| Compound | Space group | Functional | Energy of mixing from CdZnGe2As4 and CdZnPb2As4 in the I-4 structure [meV/atom] |
|---|---|---|---|
| CdZnPbGeAs4 | I-4 | GGA-PBEsol | 14.26 |